Task: estimate the PBEsol ΔSCF on r²SCAN+rVV10 geometries result for a Fe atom (in C8H17FeN2; bonded to 2 N, and to 2 O of the surface) of the adsorbed product of the step O-H* + Fe(iPr-amd)2 → O-Fe(iPr-amd)* + HiPr-amd (iPr-amd = N,N'-diisopropylacetamidinato) on (101) surface of α-cristobalite SiO$_{2}$ with a single-silanol density of 4.9 nm⁻² (adsorbate coverage of 0.61 per nm²) (remark: not checked against measurements; the product may have lower forms; less sure, as electrons probably drifted into a level that the hole pulls down; about the mean of a spin-split line; functionals disagree widely; less sure for a transition metal in a compound).
Answer: Fe 2p3/2 BE shift from Fe with 5 bonded C neighbors in Fe(CO)$_{5}$ vapor -2.04 eV